First-principles data

formula & space group & system & theory & remark & result & observed \\
\hline
In5Al2P7 & R3m & - & PBE0@PBE & - & calculated widest gap near the Fermi level 2.547 eV; calculated gap between filled and empty levels 2.547 eV & - \\
zinc-blende GaAs & F-43m & (110) surface, 18.3 Å film & PBE & - & electron affinity 4.24 eV & electron affinity 4.07 eV (single crystal, (110) face, photoelectric threshold minus gap) \\
3C-silicon carbide & - & In$_\text{Si}$, 1 in 16 & HSE06 & - & calculated widest gap near the Fermi level 1.901 eV; calculated gap between filled and empty levels 0.000 eV; net spin moment of the cell 1 μB; largest spin moment on one atom 0.078 μB & undoped SiC (β, sphalerite, F-43m): band gap 2.3 eV (298 K) \\
gallium selenide (GaSe) & - & 2D sheet & HSE06@PBE & - & ionization energy 6.15 eV & - \\
intermetallic TiW & Cmmm, #65 & - & PBE & - & lattice constant a 3.176 Å; lattice constant b 4.555 Å; lattice constant c 4.471 Å; density 11.90 g/cm³; mean distance to the nearest neighbour 2.742 Å; shortest distance between two atoms 2.742 Å & - \\
ordered Ba$_{0.5}$Sr$_{0.5}$Hf$_{0.5}$Zr$_{0.5}$O$_3$ & P4/nmm, #129 & - & MACE-MPA-0+D3(BJ) (machine-learned potential) & - & volume 14.6 Å³/atom & - \\
platinum silicide Pt$_2$Si$_3$ & P6$_3$/mmc, #194 & - & LDA & - & density of states within about 0.4 eV of the Fermi level 0.298 states/eV per atom & - \\
zirconium titanium hydride ZrTi$_2$H$_3$ & Ama2, #40 & Ti$_\text{Zr}^{×}$, 24-atom cell & rSCAN & - & density of states within about 0.4 eV of the Fermi level 0.586 states/eV per atom & - \\
calcium zinc bismuth fluoride CaZnBiF & P4/nmm, #129 & H$_\text{i}^{×}$, 32-atom cell, from the pure elements & PBEsol & - & formation energy 0.55 eV & - \\
ordered Mg$_{0.5}$Zn$_{0.5}$O & P3m1, #156 & Y$_\text{Mg}$, under -1% of biaxial strain in the (0001) plane, 1 in 9 & PBE & - & lattice constant a 3.267 Å; lattice constant c 5.364 Å; mean distance from the doped site to its 4 nearest neighbours 2.135 Å; change in volume per atom 1.975 % & - \\
L10 FeNi & - & (110) slab, 5.3 Å film & PBE & - & mean distance to the nearest neighbour 2.484 Å; distance between the film's outermost nuclei 3.516 Å; shortest distance between two atoms 2.475 Å & - \\
InGa2As3 & P3m1 & neutral Ga vacancy (site 1 of 4), 36-atom cell & PBE & doubtful: the moment doesn't fit the electron count, so bands are partly filled on this k-mesh & net spin moment of the cell 0.772 μB; largest spin moment on one atom 0.117 μB & - \\